Computed values

crystal	case	theory	largest O-Si-O angle [degrees]
gaseous Si(nPr)(OMe)3	name: trimethoxy(propyl)silane	ωB97X-D3(BJ)	111
gaseous SiH(OEt)3⁺	doublet, cation of: triethoxysilane	ωB97X-D3(BJ)	115